DFT results

Formula  Space group  Theory  Remark  Energy of mixing from BaMg2S3 and BaMg2Se3 in the Immm structure [meV/atom]
BaMg2SeS2  Immm  DFT-LDA  doubtful: it includes the strain energy of another functional's geometry  -9.606